{"formula": "LaAl4", "sg": "#71", "case": "Hf replacing La (Hf_La), substituted fraction x = 1/5", "xc": "r2SCAN", "remark": "doubtful: it includes the strain energy of another functional's geometry", "substitution energy E_sub [eV]": 2.77}
{"formula": "YPS", "sg": "#62", "xc": "PBEsol", "computed energy separation between the highest filled and lowest empty states [eV]": 0.036, "computed max. energy gap near E_F [eV]": 0.282}
{"formula": "Mg4SiGeO8", "sg": "#156", "xc": "HSE06", "computed band gap [eV]": 5.92}
{"formula": "Zr3Ti3Ge2Si", "sg": "#189", "xc": "r2SCAN", "lattice parameter a [Å]": 7.054, "lattice parameter c [Å]": 3.750, "ρ_calc [g/cc]": 6.069, "mean distance to the closest neighbouring atom [Å]": 2.684, "average distance d_avg from Zr to the 11 nearest atoms [Å]": 2.994}
{"formula": "MgCd5Te6", "sg": "#146", "case": "neutral missing Te atom (v_Te) (site 1 of 4), 24-atom host supercell", "xc": "r2SCAN", "average outward relaxation of the first-neighbor shell around the defect [Å]": -0.404, "largest atomic shift in the host crystal [Å]": 0.819}
{"formula": "RhPd5", "sg": "#123", "case": "(101) slab, 10.6 Å thick film", "xc": "r2SCAN", "mean distance to the closest neighbouring atom [Å]": 2.670, "geometric slab thickness excluding atomic radii [Å]": 9.729, "closest atom–atom distance [Å]": 2.628}
{"formula": "W2Co", "sg": "#140", "case": "(101) slab, 9.2 Å thick film", "xc": "PBEsol", "work function φ [eV]": 4.78}
{"formula": "CdZn3S2Te2", "sg": "#8", "case": "Ga replacing Zn (Ga_Zn) (site 6 of 6), substituted fraction x = 1/12", "xc": "PBE0", "computed energy separation between the highest filled and lowest empty states [eV]": 0.000}
{"formula": "Y3Zn9Al2", "sg": "#12", "case": "neutral Y-on-Al antisite defect (Y_Al), 28-atom cell, chemical potentials of the pure elements", "xc": "HSE06", "remark": "doubtful: it includes the strain energy of another functional's geometry", "formation energy [eV]": 1.53}
{"formula": "LaCoAl", "sg": "#14", "case": "(001) slab, 10.1 Å thick film", "xc": "HSE06", "computed band gap [eV]": 0.00}
{"formula": "ZrTaCoSi2", "sg": "I-4m2", "case": "(100) surface, 5.7 Å film", "xc": "r2SCAN", "remark": "doubtful", "work function φ [eV]": 4.19}
{"formula": "half-Heusler MgPtSn", "case": "neutral missing Pt atom (v_Pt), 24-atom cell, chemical potentials of the pure elements", "xc": "HSE06", "remark": "doubtful: it includes the strain energy of another functional's geometry", "formation energy [eV]": 2.54}
{"formula": "cubic Rb3Bi", "case": "(110) slab, 12.6 Å thick film", "xc": "MS-PBEl", "electron affinity [eV]": 2.04}
{"formula": "Zr6NO2", "sg": "Pnnm", "case": "(001) surface, 19.4 Å film", "xc": "r2SCAN", "specific surface energy [J/m²]": 1.83}
{"formula": "Hf3Zr3Ir4Cu2", "sg": "#12", "xc": "r2SCAN", "ρ_calc [g/cc]": 13.59, "mean distance to the closest neighbouring atom [Å]": 2.814, "lattice parameter a [Å]": 9.139, "lattice constant b [Å]": 6.632, "lattice parameter c [Å]": 7.247, "cell angle beta (conventional cell) [degrees]": 108.5}
{"formula": "BiSF", "sg": "#156", "case": "two-dimensional structure, 3L", "xc": "rev-vdW-DF2", "energy of cleavage [J/m²]": 0.48}
{"formula": "rock-salt CaO", "case": "Ir replacing Ca (Ir_Ca), substituted fraction x = 1/16", "observed": "undoped CaO (Fm-3m): band gap 7.0 eV", "xc": "DD-r2SCANH", "computed max. energy gap near E_F [eV]": 4.397, "computed energy separation between the highest filled and lowest empty states [eV]": 4.397, "total spin moment per cell [μB]": 1, "highest spin magnetic moment among all atomic sites [μB]": 0.713}
{"formula": "In7As3Sb4", "sg": "#12", "case": "Si replacing In (Si_In) (next to 1 As and 5 Sb), substituted fraction x = 1/21", "xc": "rev-vdW-DF2", "DOS near E_F (about ±0.4 eV) [states/eV per atom]": 0.514}
{"formula": "Mn4ZnGaC2", "sg": "#187", "xc": "HSE06", "DOS near E_F (about ±0.4 eV) [states/eV per atom]": 0.267, "spin polarization around the Fermi energy [%]": -4.32, "highest spin magnetic moment among all atomic sites [μB]": 2.977}
{"formula": "Ba2ScIrO6", "sg": "#225", "case": "S replacing O (S_O), substituted fraction x = 1/18", "xc": "PBEsol", "remark": "doubtful: the cell isn't fully relaxed", "substitution energy E_sub [eV]": 3.45}
{"formula": "Co2PtAl3", "case": "thin film exposing the (110) face, approximately 8 Å thick, indexed in the ordered unit cell, with Ru on the outermost Al sites", "xc": "HSE06", "total magnetic moment per atom [μ_B/atom]": 1.01}
{"formula": "Mg6GaSn", "sg": "#123", "case": "As replacing Sn (As_Sn), substituted fraction x = 1/8", "xc": "MS0", "remark": "doubtful: it includes the strain energy of another functional's geometry", "substitution energy E_sub [eV]": -0.08}
{"formula": "V2Ni13", "sg": "#2", "case": "(100) slab, 8.5 Å thick film", "xc": "optPBE-vdW", "work function φ [eV]": 4.85}
{"formula": "LaRhGe", "sg": "C2/m", "xc": "r2SCAN", "formation energy from the elements [eV atom⁻¹]": -0.94}